Calculations on the (0001) surface plane of rh-indium oxide (14.6 Å thick film) with PBEsol+D3(BJ) yield a valence band maximum below the vacuum level of 6.40 eV. In the lab, In2O3 (Ia-3) shows an ionisation energy of 8.15 eV.